compound  space group  method  remark  Pt$_{3}$S$_{2}$Se$_{4}$–Pt$_{3}$Te$_{2}$Se$_{4}$ mixing energy (C2/m endmembers as reference) [meV atom⁻¹]
monoclinic Pt3 S1 Se4 Te1  Cm  vdW-DF-C09  doubtful: it includes the strain energy of another functional's geometry  6.454